DFT (PBEsol) gives zircon-type LuAsO$_4$ an electron effective mass of 0.41 electron masses.